Computed values

SiO2 (amorphous, F coverage 4.1 nm⁻²), etch step (*O)2SiF2 + CF2(g) → (*O)SiF2-CF2-*O (CF2 inserting into the Si-O back bond; once the site has reacted with 1 HF), at a site with one Si that starts bonded to F at 1.56, F at 1.57, O at 1.60 and O at 1.60 Å, whose 1.60 Å bond breaks, 1.45 nm² cell by rev-vdW-DF2//r²SCAN+rVV10 (remark: not checked against measurements; one patch of a glass that a learned potential made; one site of one small amorphous model; the surface is metastable, as it has a lower form) -> energy of adsorption before reaction (negative = favourable) -0.21 eV, E(product) − E(separated reactants) -0.81 eV